| Formula | Case | Functional | Remark | Lower limit of log_10[R_uptake(Cu(111))/R_uptake(SiOCH)] at 150 °C | Lower limit of log_10[R_uptake(Cu(111))/R_uptake(SiOCH)] at 250 °C | Lower limit of log_10[R_uptake(Cu(111))/R_uptake(SiOCH)] at 350 °C | Upper estimate of log10 of the uptake rate on Cu(111) relative to SiOCH at 150 °C | Upper estimate of log10 of the uptake rate on Cu(111) relative to SiOCH at 250 °C | Upper estimate of log10 of the uptake rate on Cu(111) relative to SiOCH at 350 °C |
|---|---|---|---|---|---|---|---|---|---|
| bare Cu(111) versus methylated amorphous SiO2 (a model of SiOCH), with 2.8 Si-CH3 and 1.4 OH per nm² | initial uptake of bis(ethylcyclopentadienyl)ruthenium after the inhibitor tris(dimethylamino)(methyl)silane (100 Pa; a full layer wherever it stays), precursor at 10 Pa | transition-state theory on rev-vdW-DF2//r2SCAN+rVV10 (no better than guessing on published processes) | this method missed its lab check on sticking probabilities; first steps on ideal surfaces, not a film's selectivity; one patch of a glass that a learned potential made; the limits are for a further step that takes 1 s or no time; the slab may have a lower form; this approach missed its lab check on selectivity; uptake on Cu(111) may be too high | 22.1 | 17.0 | 13.6 | 24.3 | 18.7 | 15.1 |